Simulation summary

## Ag2CdSnSe2S2 in C2, (001) surface
r2SCAN+rVV10 results
remark: on (001), with the saddle 0.78 eV below the gas
dissociative adsorption barrier of gas-phase H2S with the functional used in this calculation: 0.00 eV